Simulation summary

| Formula | Symmetry | Theory | Remark | Result |
|---|---|---|---|---|
| ScMg$_3$Pd$_{12}$ intermetallic | P4/mmm | r2SCAN | - | per-atom electron population of the occupied Sc(3d) states 1.7; occupied Sc 3d band center relative to the Fermi level -2.65 eV; per-atom electron population of the occupied Pd(4d) states 9.4; occupied Pd 4d band center relative to the Fermi level -2.61 eV |
| TiIrAu | Cmcm | r2SCAN | - | mean interband ε″ (800–2500 nm) 25 |
| KNa2VF6 | P21/c | r²SCAN+U | - | magnetization 0.16 T |
| gallium aluminum telluride GaAl$_2$Te$_3$ | C2/m | r²SCAN+rVV10 | - | effective hole mass for density of states calculations 2.1 m₀; N$_v$ at 300 K 7.9e+19 cm⁻³; energy separation between the two highest valence bands 0.11 eV |
| NaRbSeO$_3$ | P-3m1 | r2SCAN | - | Pugh ratio (K/G) 1.82; v$_l$ 3.96 km/s; transverse speed of sound 2.23 km/s; Debye sound velocity v$_D$ 2.48 km/s; θ$_D$ 289 K; minimum lattice thermal conductivity κ$_{min}$ 0.72 W m-1 K-1 |
| filled skutterudite Fe$_4$TbP$_{12}$ | - | r2SCAN | - | minimum iron–phosphorus bond distance d$_{min}$ 2.23 Å; minimum terbium–phosphorus bond distance d$_{min}$ 2.97 Å |
| LaYPtAg intermetallic | F-43m | r2SCAN | - | 5d-projected local density of states at the Fermi level per eV per lanthanum atom 0.80; 4f-projected local density of states at the Fermi level per eV per lanthanum atom 0.10; 4d-projected local density of states at the Fermi level per eV per yttrium atom 0.76; 5d-projected local density of states at the Fermi level per eV per platinum atom 0.23; 4d-projected local density of states at the Fermi level per eV per silver atom 0.067 |
| lanthanum zinc oxide La$_4$Zn$_3$O$_9$ | Pnma | r²SCAN shifted to the HSE06 gap | - | a-axis refractive index at 589 nm 2.05; refractive index along the b axis at 589 nm 2.12; refractive index along the c axis at 589 nm 2.09 |
| titanium rhodium phosphide TiRh$_5$P | P4/mmm | r2SCAN | - | mean interband ε″ (800–2500 nm) 40 |
| indium aluminum fluoride In$_3$Al$_2$F$_9$ | R-3c | r²SCAN shifted to the HSE06 gap | - | ordinary refractive index at 589 nm 1.82; refractive index along the c axis at 589 nm 1.80 |
| SrZnAl intermetallic | P-6m2 | r2SCAN | - | width of the hyperbolic frequency range 0.00 eV; mean interband ε″ (800–2500 nm) 27 |
| ScMg$_2$Au$_8$ intermetallic | C2/m | r2SCAN | - | CIE L* 84; a* coordinate in CIELAB color space 1; colour coordinate b* 8; chroma in the CIE L*a*b* colour space 8 |
| C$_{18}$H$_{22}$CuN$_4$O$_8$ | P-1 | HSE06 | - | theoretical smallest direct band-gap energy E$_g$,dir 3.75 eV |
| calcium tin oxide Ca$_2$Sn$_3$O$_8$ | C2/m | r2SCAN | - | m$_e$* 0.38 m₀ |
| lanthanum yttrium zirconium oxide La$_3$YZr$_4$O$_{14}$ | R-3m | r2SCAN | - | in-plane (ab) hole effective mass 1.7 m₀; hole effective mass along c 2.3 m₀ |
| Ba$_2$MgZn$_4$In$_3$ intermetallic | P-4m2 | r2SCAN | metallic, and in good metals electrons carry most of the heat | Pugh ratio (K/G) 2.01; v$_l$ 3.51 km/s; transverse speed of sound 1.92 km/s; Debye sound velocity v$_D$ 2.14 km/s; θ$_D$ 216 K; minimum lattice thermal conductivity κ$_{min}$ 0.47 W m-1 K-1 |